Simulation summary

According to HSE06 hybrid DFT, Zr3MoC4 (space group I4/mmm) (on the lattice of Ti3MoC4) has an electronic density of states near the Fermi level (within about 0.2 eV) of 0.235 states/eV per atom.